Computed values

Formula; Symmetry; Functional; Splitting between the top valence band and the next same-spin band [eV]
NaBa3Gd3Si6O20; Ama2; r2SCAN; 0.01
Tl2YUS4; P2/m; r2SCAN+rVV10; 0.34
gold plutonium oxide AuPuO₅; P-1, no. 2; r2SCAN; 0.08
Ba₂NpSe₂S₂; I4/mmm, no. 139; r2SCAN+rVV10; 0.00